{"compound": "unsupported (011) nanosheet comprising 8 cationic layers of orthorhombic Pca21-Hf0.5Zr0.5O2", "system": "polar axis along c, alternating Hf and Zr planes, 2 H2O adsorbed per 37 Å² surface cell on each side", "method": "r²SCAN+rVV10", "remark": "the same calculation in HSE06 missed its lab check; it may have no barrier to the lower form; sensitive to the arrangement of H; only metastable; the k-mesh can miss a band edge", "ionization energy from the bulk VBM at the positive polar surface [eV]": 4.80, "bulk-referenced ionization potential of the negatively polarized surface [eV]": 6.94}
{"compound": "unsupported (101) nanosheet comprising 4 cationic layers of orthorhombic Pca21-ZrO2", "system": "polar axis: c, adsorbates: none", "method": "r²SCAN+rVV10", "remark": "the same calculation in HSE06 missed its lab check; the k-mesh can miss a band edge", "ionization energy from the bulk VBM at the positive polar surface [eV]": 5.84, "bulk-referenced ionization potential of the negatively polarized surface [eV]": 6.82}
{"compound": "unsupported (001) nanosheet comprising 6 cationic layers of orthorhombic Pca21-HfO2", "system": "polar c axis, 1 O replaced by N on the positive surface and as many H⁺ adsorbed on the negative surface per 26 Å² cell", "method": "one-shot HSE06 on r²SCAN+rVV10 orbitals and geometries", "remark": "this method missed its lab check; sensitive to the arrangement of H; the k-mesh can miss a band edge", "ionization energy from the bulk VBM at the positive polar surface [eV]": 8.19, "bulk-referenced ionization potential of the negatively polarized surface [eV]": 7.63}